Calculated properties

vdW-DF-cx gives 1T-NbTe2 an electronic DOS in a window of about ±0.4 eV centered on the Fermi energy of 0.620 states/eV per atom. optB86b-vdW gives Mg3La3Sc3CdIn2 in Imm2, #44 an electronic DOS in a window of about ±0.4 eV centered on the Fermi energy of 0.934 states/eV per atom. rVV10 gives Hf2SnPtSe8 in P2/m, #10 (+2.4% uniaxial strain along [100]) an electronic DOS in a window of about ±0.4 eV centered on the Fermi energy of 0.285 states/eV per atom, a strain energy of 3.036 meV atom⁻¹ and a uniaxial stress (tension positive) of 1.676 GPa. HSE06+D3(BJ) gives TiNbSe in P4/nmm an electronic DOS in a window of about ±0.4 eV centered on the Fermi energy of 0.456 states/eV per atom.